First-principles data

r2SCAN on HSE06 geometries gives Hᵢ–Hᵢ in ordered Hf₀.₅Zr₀.₅O₂ in Pc (ferroelectric orthorhombic phase with alternating (001) planes of Hf and Zr, q = -1, S = 1/2, near-C1 symmetry) (remark: this charge is never the stable one) a summed spin population Σρ(H) of 0.29 electrons, a summed spin population Σρ(Hf) of 0.05 electrons, a summed spin population Σρ(O) of 0.20 electrons and a summed spin population Σρ(Zr) of 0.46 electrons.

DD-PBE0 on HSE06 geometries predicts that Hᵢ–Sn_Hf in m-HfO₂ (0 charge state, S = 1/2, symmetry close to C1) (remark: this charge is never the stable one) has a summed spin population Σρ(H) of 0.00 electrons, a summed spin population Σρ(Hf) of 0.07 electrons, a summed spin population Σρ(O) of 0.52 electrons and a summed spin population Σρ(Sn) of 0.41 electrons.

hybrid DFT (HSE06) gives Hᵢ–Hᵢ in MgO (charge +1, spin 1/2, about D2h symmetry) (remark: this charge is never the stable one) a summed spin population Σρ(H) of 0.40 electrons, a summed spin population Σρ(Mg) of 0.07 electrons and a summed spin population Σρ(O) of 0.53 electrons.

PBEsol on HSE06 geometries gives Mg on Si's site next to interstitial H in α-quartz SiO2 in P3221 (charge 0, spin 1/2, about C1 symmetry) a summed spin population Σρ(H) of 0.00 electrons, a summed spin population Σρ(Mg) of -0.01 electrons, a summed spin population Σρ(O) of 1.00 electrons and a summed spin population Σρ(Si) of 0.00 electrons.